Simulation summary

Sc2C [P-3m1], Pb substituting for Sc, 1 in 18; rev-vdW-DF2; D(E) averaged from about 0.4 eV below to about 0.4 eV above E$_F$: 0.785 states/eV per atom
Al$_5$Ag$_4$ [P-1, triclinic], Pd on the Ag site (site 1 of 2), 1 in 16; PBEsol; D(E) averaged from about 0.4 eV below to about 0.4 eV above E$_F$: 0.321 states/eV per atom